Computed values

Q: What does r2SCAN give for B4 Hf1 Zr1 [Pmmm, no. 47] (1/1 superlattice)?
A: The mean Hf–neighbor distance (12 nearest neighbors) is 2.526 Å.